Calculated properties

LDA predicts that trigonal KSrTlCl<sub>6</sub> [P312] has a computed smallest direct gap of 2.393 eV.

r²SCAN gives vacancy-ordered double perovskite Rb2SnBr6 [Fm-3m] (remark: without LO-TO splitting) an ω<sub>max</sub>(Γ) of 212 1/cm.

PBEsol predicts that L12 NbRu<sub>3</sub> (remark: without LO-TO splitting) has an ω<sub>max</sub>(Γ) of 211 1/cm.

PBEsol predicts that Hf6N2O [P-31m] (on the lattice of Ti6N2O) has an electrical resistivity at 300 K of 35.1 uOhm cm.

HSE06 predicts that rhombohedral IrNi [R-3m] (remark: doubtful: it includes the strain energy of another functional's geometry) has a ΔH<sub>f</sub> of 0.10 eV/atom.

PBEsol predicts that monoclinic CsSnCl<sub>2</sub>Br [Cm] has a ΔH<sub>f</sub> of -1.45 eV/atom.

r2SCAN+rVV10 gives Hf4S5Te3 [P3m1] a near-Fermi-level density of states (DOS, window half-width ≈ 0.4 eV) of 0.235 states/eV per atom.

r2SCAN+D3(BJ) predicts that monoclinic Hf<sub>2</sub>PtSe<sub>3</sub>Te<sub>3</sub> [Cm] (-2% strain applied along the [010] axis) has an atomic volume of 26.6 Å^3/atom.